First-principles data

[r2SCAN on HSE06 geometries] rutile GeO2 in P4_2/mnm, Al(Ge)–Si(Ge) center, charge 0, spin 1/2, about Cs symmetry, nucleus: O with 1 Si at 1.94 Å, 1 Al at 2.01 Å and 1 Ge at 2.02 Å, with the most spin: quadrupole coupling eQVzz/h of ¹⁷O = -5.06 MHz, net spin on the atom (in its Voronoi cell) = 0.532 electrons
[PBEsol ΔSCF on HSE06 geometries] amorphous SiO2 on amorphous InGaZnO4, O atom (bonded to 1 W at 1.81 Å, 1 Ga at 1.91 Å and 1 In at 2.34 Å; bonded to the added W; 6.3 Å into the amorphous InGaZnO4 from the other interface) at W on Ga's site with added H (charge +4; 6.8 Å into the amorphous InGaZnO4 from the interface) in a stack (remark: atoms' shifts narrowly missed their lab check; one small model of the interface; includes a wider rearrangement of the stack; an unsure alignment): core-level O 1s binding-energy shift (relative to the same atom without the defect) = 1.77 eV, initial-state part of the O 1s shift (relative to the same atom without the defect) = 2.01 eV, final-state (screening) part of the O 1s shift (relative to the same atom without the defect) = -0.24 eV